Computed values

PBEsol run on SrRuTeO6 [No. 162] finished: energy relative to the P312 order = 116.4 meV/atom